Simulation summary

clean (101̄0) surface of β-Si₃N₄, surface Si atom (bonded to 4 N; 0.6 Å below the adsorbate-free surface's top heavy atom; one of 3 alike) beside intact adsorbed EtOH, coverage 0.76 per nm²
functional: r2SCAN+rVV10
remark: a bond of the surface opens
minimum Si–N bond length: 1.68 Å
longest Si-N bond distance: 2.09 Å